Computed values

Q: What does LAK on r2SCAN geometries give for an O atom (bonded to 1 In, 1 Ga and 2 Zn; 2.59 Å from the defect) at an O vacancy holding two H (charge 0; as two H on metals; the missing O was bonded to 2 In and 1 Zn; nearest metals In at 2.0 Å, Zn at 2.1 Å, In at 2.1 Å, Zn at 3.6 Å and Zn at 3.6 Å) in amorphous InGaZnO4 with a low mass density of 5.53 g cm⁻³ (remark: such values missed their lab check; a learned potential made the glass; the sign means little, as η is near 1)?
A: The ¹⁷O quadrupolar coupling constant C_Q is -2.59 MHz.